First-principles data

We ran DFT-PBE on a (110)-oriented surface of ordered InP$_{0.5}$As$_{0.5}$ [I$\bar{4}$2d] (slab thickness = 8.6 Å) and found that its IP is 5.07 eV.
When a substitutional manganese impurity at the zinc site in ordered Cd$_{0.5}$Zn$_{0.5}$Te [R3m] (Mn doping level: 14.3%) is calculated with DFT-PBE, the a-axis length is 4.529 Å, the unit cell dimension c is 22.28 Å, the mean dopant–neighbour distance over the 4 closest atoms is 2.753 Å and the change in cell volume per atom is 0.328 %.
When a substitutional silicon impurity at the cobalt site in NiCo$_2$S$_4$ (nickel cobalt sulphide) [I4$_1$/amd] (substituted fraction x = 1/8) is calculated with DFT-PBE, the a-axis length is 6.637 Å, the unit cell dimension c is 9.378 Å, the mean dopant–neighbour distance over the 6 closest atoms is 2.298 Å and the change in cell volume per atom is 1.333 %.
We ran HSE06@PBE on β-Si3N4 [P63/m] and found that its calculated largest E$_g$ near the Fermi energy is 5.727 eV and its calculated E$_{gap}$ (HOMO-LUMO) is 5.727 eV. Measurements on Si3N4 (amorphous) find a band gap of 5.0 eV (298 K).
When a neutral carbon vacancy defect (site 1 of 8) in ordered Sn$_{0.125}$Si$_{0.875}$C [Cm] (32-atom simulation cell, with respect to the elemental phases) is calculated with DFT-r2SCAN (remark: doubtful: the cell, or its vacuum, may be too small for this result), the formation energy E$_f$ is 3.21 eV.
When NiTeSe [P3m1] is calculated with DFT-r2SCAN, the N(E) within ~0.4 eV of E$_F$ is 0.439 states/eV per atom.
When a (100)-oriented surface of ordered Ta$_{0.5}$Nb$_{0.5}$N [Imm2] (slab thickness = 4.4 Å) is calculated with DFT-r2SCAN, the N(E) within ~0.2 eV of E$_F$ is 0.748 states/eV per atom.
We ran optB88-vdW on a neutral carbon vacancy defect in Hf$_3$C$_2$N [I4/mmm] (30-atom simulation cell) and found that its N(E) within ~0.4 eV of E$_F$ is 0.219 states/eV per atom.
When a (110)-cut slab of SrCaPBr (approximately 9 Å thick, indexed in the unit cell of the ordered structure) is calculated with DFT-HSE06, the calculated smallest direct gap is 1.318 eV.
When a (10$\bar{1}$0)-oriented surface of hexagonal gallium mononitride (slab thickness = 5.6 Å) is calculated with DFT (LDA), the IP is 6.04 eV. In the lab, GaN (P63mc) shows an ionisation energy of 7.5 eV (p-type; sum of electron affinity and band gap).
We ran DFT-PBE on TaWCN [Cm] and found that its calculated density is 15.04 g/cm3, its average nearest-neighbor distance is 2.204 Å, its a-axis length is 5.892 Å, its cell parameter along the b axis is 5.741 Å, its unit cell dimension c is 5.889 Å and its conventional-cell β is 119.9 °.
We ran DFT-PBEsol on a substitutional tin impurity at the bismuth site in a sheet of ordered BiSbS$_{1.5}$Te$_{1.5}$ (substituted fraction x = 1/4) (remark: doubtful) and found that its vacuum work function is 5.10 eV.
We ran DFT-PBE on a (001)-oriented surface of B20 manganese silicide [P2$_1$3] (slab thickness = 9.0 Å) and found that its average nearest-neighbor distance is 2.333 Å, its separation of the film's two opposite outermost atomic planes is 7.626 Å and its minimum interatomic distance is 2.293 Å.
We ran PET-MAD-S 1.6 (machine-learned potential) on K4PtPd [R-3m] and found that its C$_{44}$ is 8.64 GPa, its Poisson's ratio from the Hill-averaged bulk and shear moduli is 0.308, its polycrystalline longitudinal sound velocity is 2.772 km s⁻¹, its transverse elastic wave velocity in the polycrystal is 1.460 km s⁻¹ and its Debye characteristic temperature from elastic data is 146.4 K.
When the (010) surface of orthorhombic PtSi [Pnma] (9.1 Å film) is calculated with DFT (LDA) (remark: doubtful: it includes the strain energy of another functional's geometry), the surface energy is 1.73 J m⁻².
We ran DFT-PBEsol on a (001)-oriented surface of B27 iron monoboride (slab thickness = 7.9 Å) and found that its surface energy is 3.29 J m⁻².
When ordered HfSe$_{1.5}$S$_{0.5}$ [Cm] is calculated with DFT (LDA) (remark: doubtful: it includes the strain energy of another functional's geometry), the energy relative to the composition-weighted average of HfS$_2$ and HfSe$_2$ in their P$\bar{3}$m1 forms is 1.056 meV/atom.
We ran DFT-HSE06 on a substitutional carbon impurity at the nitrogen site (site 2 of 4) in Sc$_2$AlN$_3$ [P2/m] (C doping level: 16.7%) (remark: doubtful) and found that its total spin magnetic moment of the cell is 0.129 μ_B and its largest atomic spin magnetic moment is 0.045 μ_B.
When a neutral As interstitial in InGa3As4 [P-43m] (32-atom cell) is calculated with DFT-r2SCAN, the largest host-atom relaxation distance is 1.268 Å.
We ran DFT-PBEsol on a (11$\bar{2}$0)-cut slab of MgSe (magnesium selenide) (around 8 angstroms thick, outermost selenium swapped out for tellurium) and found that its IP is 6.07 eV.
We ran PW91 on a (11$\bar{2}$0)-oriented surface of ordered Ga$_{0.5}$Al$_{0.5}$P [P3m1] (slab thickness = 7.8 Å) and found that its IP is 5.66 eV.
We ran DFT-PBE on a (11$\bar{2}$0)-oriented surface of ordered Ga$_{0.5}$Al$_{0.5}$Sb [R3m] (slab thickness = 8.8 Å) and found that its average nearest-neighbor distance is 2.677 Å, its separation of the film's two opposite outermost atomic planes is 7.202 Å and its minimum interatomic distance is 2.665 Å.
When ordered Ta$_{0.25}$Nb$_{0.75}$NO [Cm] is calculated with MACE-MPA-0 (machine-learned potential), the V/N is 14.1 Å3/atom.
We ran AM05 on a neutral hydrogen interstitial defect in fcc iridium (36-atom simulation cell) and found that its N(E) within ~0.4 eV of E$_F$ is 0.957 states/eV per atom.
When SnSi$_2$ [Cm] is calculated with GFN1-xTB (tight binding), the V/N is 25.1 Å3/atom.
When Pb substituting for B in BAl3P2As2 [P3m1] (1 in 4) is calculated with DFT-r2SCAN, the a-axis length is 3.873 Å, the unit cell dimension c is 12.61 Å, the mean nearest-neighbor distance d$_{NN}$ of the dopant site is 2.593 Å and the change in cell volume per atom is 5.229 %.
When a (110)-oriented surface of AgBiO$_2$ [Pmc2$_1$] (slab thickness = 10.6 Å) is calculated with DFT-PBE, the IP is 4.31 eV.
We ran DFT-PBEsol on a neutral scandium vacancy defect (site 1 of 2) in ordered Sc$_{0.75}$In$_{0.25}$N [R$\bar{3}$m] (32-atom simulation cell) and found that its average outward displacement of the defect's nearest neighbors is 0.135 Å and its largest host-atom relaxation distance is 0.135 Å.
We ran DFT-PBEsol on ordered In$_{0.75}$Ga$_{0.25}$P$_{0.25}$As$_{0.5}$Sb$_{0.25}$ [Pm] and found that its bulk modulus is 56 GPa.
When a (110)-oriented surface of CsCl-type rubidium bromide [Pm$\bar{3}$m] (slab thickness = 11.5 Å) is calculated with DFT-PBE, the conduction band minimum below the vacuum level is 1.18 eV.
When a (110)-oriented surface of chalcopyrite silver gallium disulfide (slab thickness = 6.0 Å) is calculated with HSE06@PBE, the calculated band gap E$_g$ is 2.72 eV. Measurements on bulk AgGaS2 (chalcopyrite, I-42d) find a band gap of 2.75 eV.
We ran DFT-HSE06 on the (11-20) surface of Al2AsSb [R3m] (6.3 Å film) and found that its IP is 5.49 eV.